tetragonal PdAuIn$_2$ (P4/mmm); HISS; computed E$_g$ 0.0 eV
tetragonal RbAgC$_2$ (P4/mmm), same cell size and shape as KAgC$_2$; GGA-PBEsol; computed E$_g$ 2.3 eV
cubic Rb$_2$LiScCl$_6$ (Fm$\bar{3}$m); HSE06 hybrid DFT; computed E$_g$ 5.4 eV
monoclinic Ca$_2$Al$_3$GaTe$_8$ (Pm); evGW0@PBEsol; computed E$_g$ 2.0 eV
rhombohedral K$_3$AuSe$_2$ (R$\bar{3}$c); evGW@r²SCAN; computed E$_g$ 4.5 eV
orthorhombic Ta$_3$MoSnP$_3$ (Amm2); HSE06 hybrid DFT; computed E$_g$ 0.0 eV
orthorhombic Rb$_2$NaAgTiSe$_4$ (C222); rMS-RPBEl; computed E$_g$ 1.8 eV
cubic Ba$_2$GaVO$_6$ (Fm$\bar{3}$m), same cell size and shape as Ba$_2$GaTaO$_6$; GGA-PBEsol; computed E$_g$ 1.4 eV
monoclinic Mg$_2$CdHgZn$_2$Te$_6$ (P2), -2.4% (001) biaxial strain; HSE06 hybrid DFT; computed E$_g$ 1.1 eV
orthorhombic Ga$_2$S$_3$ (Imm2); HSE06 hybrid DFT; computed E$_g$ 2.6 eV [measured: Ga2S3 (α, monoclinic, Cc): optical gap = 3.44 eV]
ZnIn2O4 (Imma); HSEsol; computed E$_g$ 2.0 eV
BaSrGeSe4 (Pm); GLLB-SC; computed E$_g$ 2.6 eV
Ca2NH (P-3m1); HISS+SOC; computed E$_g$ 3.0 eV
trigonal Ag$_2$CuAl$_9$ (P$\bar{3}$m1); r2SCAN meta-GGA; computed E$_g$ 0.0 eV
monoclinic Rb$_2$LaScS$_4$ (P2/m); DD-RSH-CAM+SOC; computed E$_g$ 3.7 eV
Cu2CdSnSeTe3 (Cm), +1.5% uniaxial strain along [010]; DFT-LDA; computed E$_g$ 0.0 eV